| formula | space group | system | method | remark | energy of substitution [eV] |
|---|---|---|---|---|---|
| trigonal BiSb2Te3 | No. 164 | selenium substitutional on tellurium (next to 3 Sb), site fraction 1/24 | mBEEF | doubtful: it includes the strain energy of another functional's geometry | 0.01 |